Simulation summary

r2SCAN meta-GGA gives ThAuSn [#156] a resistivity at 300 K of a square wire 8 nm wide in r2SCAN of 74.0 μΩ cm.

r2SCAN meta-GGA gives InRhTe2 [#164] a resistivity at 300 K of a square wire 8 nm wide in r2SCAN of 59.4 μΩ cm.

r2SCAN meta-GGA gives CsPd5TlTe2 [#123] a resistivity at 300 K of a square wire 8 nm wide in r2SCAN of 31.3 μΩ cm.

r2SCAN meta-GGA gives AcPd3 [#166] a resistivity at 300 K of a square wire 8 nm wide in r2SCAN of 66.0 μΩ cm.

r2SCAN meta-GGA predicts that Li2MgSi [#225] has a resistivity at 300 K of a square wire 8 nm wide in r2SCAN of 48.0 μΩ cm.

r2SCAN meta-GGA gives Cu3AlSn [#187] a resistivity at 300 K of a square wire 8 nm wide in r2SCAN of 22.1 μΩ cm.

r2SCAN meta-GGA predicts that Ti3B2C2 [#166] has a resistivity at 300 K of a square wire 8 nm wide in r2SCAN of 39.4 μΩ cm.

r2SCAN meta-GGA predicts that Th3Be2Si3H [#189] has a resistivity at 300 K of a square wire 8 nm wide in r2SCAN of 88.4 μΩ cm.

r2SCAN meta-GGA gives NiAs-type TiAs [P63/mmc] a resistivity at 300 K of a square wire 8 nm wide in r2SCAN of 27.5 μΩ cm.

r2SCAN meta-GGA predicts that TaBeB [#194] has a resistivity at 300 K of a square wire 8 nm wide in r2SCAN of 48.1 μΩ cm.

r2SCAN meta-GGA predicts that MgPtH [P4/mmm] has a resistivity at 300 K of a square wire 8 nm wide in r2SCAN of 8.0 μΩ cm.

r2SCAN meta-GGA gives Th2PbBiPo2 [#115] a resistivity at 300 K of a square wire 8 nm wide in r2SCAN of 32.0 μΩ cm.